| compound | space group | method | result |
|---|---|---|---|
| YbGa2Al2 | I4/mmm | r2SCAN-L | atomic volume 19.1 Å³/atom |
| PtNiAl2 | Fm-3m | PBEsol+DMFT | max. long-lived d moment (PM state) 0.051 Bohr magnetons; maximum instantaneous local moment of a d shell 0.924 Bohr magnetons; quasiparticle mass enhancement 1/Z 1.125 |